Calculated properties

## Mn5Ga3 (space group P4/mmm, No. 123)
r2SCAN with spin-orbit coupling in second variation results
r2SCAN orbital moment on the atom with the largest magnetic moment: 0.001 μ_B